Computed values

formula & space group & system & method & remark & result \\
\hline
Mg2InPN4(010) surface & Pmn21, no. 31 & top layer Mg2N2, then PN & r2SCAN & - & surface energy 1.48 J/m2 \\
HfTi2Te6(0001) surface & P-31m, no. 162 & top layer 3 Te, then HfTi2 & r²SCAN+rVV10 & - & work of cleavage 22.6 meV/Å^2; direction-averaged surface stress (tensile positive) 0.1 N/m \\
antiperovskite La3InO(111) surface & - & top layer La3In, then O & r²SCAN+rVV10 & - & WF 3.08 eV \\
GeO2(100) surface & Pna21, no. 33 & top layer O, then Ge, O and O & r2SCAN & - & outward relaxation of surface O atoms relative to the slab center -2.36 Å \\
BaZnSnS4 & Fdd2, no. 43 & point defect Ni_Sn, Wyckoff site 16b, x = 0.07, y = 0.38, z = 0.29 & r²SCAN+rVV10 with HSE06 band edges & further charges may be stable & zero-phonon line for electron capture in charge state 0 2.20 eV; dFC (electron capture, initial charge state 0) 0.56 eV; mean energy of the phonons coupled to electron capture by a center of charge 0 34 meV; lower bound on the Huang–Rhys factor S for electron capture in charge state 0 16.8; classical activation energy for non-radiative electron capture by a centre of charge 0 1.19 eV; Eem (radiative e⁻ capture, initial charge 0) 1.64 eV \\
ZB InP & - & point defect O_P & HSE06 & - & trap level Et − Ev (+1/0) 1.14 eV; trap depth Ec − Et (+1/0) 0.21 eV \\
Cd2SeS & P-4m2, no. 115 & point defect N_Se & r²SCAN+rVV10 with HSE06 band edges & further charges may be stable & unpaired electron count at charge 0 1; unpaired electron count at charge -1 0.00 \\
Sr2VO(AsO4)2(10-1) surface & Cc, no. 9 & top layer 2 O, then 2 O and Sr2VOAs2, from the bulk band edges & r²SCAN+U & - & electron affinity (EA) 4.15 eV \\
Nb2Pd3Se8 & Pbam & Cr on Nb's site & r²SCAN with HSE06 band edges & - & unpaired electron count at charge 0 1; unpaired electron count at charge -1 2 \\
CuGa0.733Rh0.267O2 & R-3m & random alloy & r2SCAN & - & atomic volume 11.1 Å^3/atom \\
Ca2Pd3In(01-12) surface & R-3m, no. 166 & top layer half a layer of PdIn, then Ca & r2SCAN & - & outward relaxation of surface Pd atoms relative to the slab center -0.31 Å; outward relaxation of surface In atoms relative to the slab center 0.01 Å \\
alpha-SnO & P4/nmm & F on O's site next to K on Sn's site & HSE06 & shallow levels aren't counted & lowest-energy charge state throughout the bandgap 0 e \\
wurtzite AlN & - & Li_Al-Ga_Al associate & r2SCAN & - & binding energy for Ga_Al⁰ + Li_Al⁺¹ -> (Ga_Al-Li_Al)⁺¹ (> 0 is attractive) 0.02 eV; binding energy for Ga_Al⁰ + Li_Al⁰ -> (Ga_Al-Li_Al)⁰ (> 0 is attractive) 0.05 eV; binding energy for Ga_Al⁰ + Li_Al⁻¹ -> (Ga_Al-Li_Al)⁻¹ (> 0 is attractive) 0.00 eV; binding energy for Ga_Al⁰ + Li_Al⁻² -> (Ga_Al-Li_Al)⁻² (> 0 is attractive) -0.01 eV \\
Sr2(CN2)Cl2 & C2/m & O on Cl's site, in the growth that favours it most & r²SCAN with HSE06 band edges & - & E_form at the VBM (q = +1) 2.66 eV; E_form at the VBM (q = 0) 3.07 eV; E_form at the VBM (q = -1) 4.33 eV \\
Pr5Sn3(10-11) surface & P63/mcm, no. 193 & top layer Sn, then half a layer of Pr and Pr & r2SCAN & - & direction-averaged surface stress (tensile positive) 0.2 N/m \\
cubic BAs & F-43m, no. 216 & H_i-As_B associate & HSE06 & - & binding energy for As_B⁺¹ + H_i⁰ -> (As_B-H_i)⁺¹ (> 0 is attractive) 1.73 eV; binding energy for As_B⁺¹ + H_i⁻¹ -> (As_B-H_i)⁰ (> 0 is attractive) 1.13 eV; binding energy for As_B⁰ + H_i⁻¹ -> (As_B-H_i)⁻¹ (> 0 is attractive) 0.74 eV \\
YP5 & P21/m & As on P's site, site 2e at 0.28 0.25 0.89, in the growth that favours it most & r²SCAN with HSE06 band edges & - & defect formation energy with EF halfway between the VBM and CBM 0.10 eV \\
cubic Sc2O3 & Ia-3, no. 206 & Va_Sc-Si_Sc associate & HSE06 & the host may rearrange around Si_Sc–v_Sc(+3); another spin is within 0.1 eV & net spin magnetic moment ms at defect charge +3 1 μB \\
Th2Pd2In & P4/mbm & (110) surface, ending in half a plane of In over Th & r2SCAN & - & surface energy 1.43 J/m2 \\
α-quartz SiO2 & P3221, no. 154 & Va_Si-Hf_Si associate & r2SCAN & Hf_Si–v_Si(-4) can rearrange into a lower defect; Hf_Si–v_Si(-4) has rearranged away from the named sites; Hf_Si–v_Si(-4) may not be converged; Hf_Si–v_Si can rearrange into a lower defect & metastable trap level Et − Ev (−3/−4) 4.96 eV \\
Ag2In2TeSe3 & C2 & (110) surface, ending in Se over In, from the bulk band edges & r²SCAN+rVV10 & - & electron affinity (EA) 5.21 eV \\
YNiSb(100) surface & F-43m, no. 216 & top layer Ni, then YSb, from the bulk band edges & HSE06 & - & ionization energy 3.82 eV \\
InBi(001) surface & P4/nmm, no. 129 & top layer Bi, then 2 In & r²SCAN+rVV10 & - & WF 4.46 eV \\
LiH2PO3(010) surface & Pna21, no. 33 & top layer H, then H (out of Li2H2), PO, O, O, H, Li2H (out of Li2H2) and O & r2SCAN & - & outward relaxation of surface H atoms relative to the slab center 0.10 Å \\
GeSb2Te4 & R3m, no. 160 & point defect H_i & r²SCAN+rVV10 with HSE06 band edges & further charges may be stable & trap level Et − Ev (+1/−1) 0.33 eV; trap depth Ec − Et (+1/−1) 0.07 eV \\
Sc2TeS(01-15) surface & R3m, no. 160 & top layer Sc2S, then Te and, on the other side, top layer Te, then Sc2S & r2SCAN & - & mean E_surf 0.70 J/m2; mean direction-averaged surface stress (tensile positive) 1.7 N/m \\
Zn2Ge3O8 & P4332 & (210) surface, ending in O (out of 4 O) over O, half a plane of Zn, Ge2O3, 3 O (out of 4 O) and 2 Zn & r2SCAN & - & surface energy 1.24 J/m2 \\
GeAt4O12 & P-1, no. 2 & - & r2SCAN & - & calculated band-gap energy 2.53 eV \\
cubic Y2O3 & - & Va_Y-Ca_Y associate & PBE0 & the host may rearrange around Ca_Y–v_Y(+1); the host may rearrange around v_Y(+2); a lower state of v_Y(+2) may be missing & binding energy for Ca_Y⁻¹ + Va_Y⁺² -> (Ca_Y-Va_Y)⁺¹ (> 0 is attractive) 0.74 eV \\
Ag2BiTe3 & P21/m & - & r²SCAN+rVV10 & - & density of states at the Fermi level with spin-orbit coupling 0.48 per eV per atom \\
Cd3TeS2(100) surface & Fdd2, no. 43 & top layer Cd, then CdTeS2, from the bulk band edges & HSE06 & - & electron affinity (EA) 4.48 eV \\
Sb2SeS2 & R-3m, no. 166 & point defect Va_Se & r²SCAN+rVV10 with HSE06 band edges & further charges may be stable & trap level Et − Ev (+2/0) 0.74 eV; trap depth Ec − Et (+2/0) 0.14 eV \\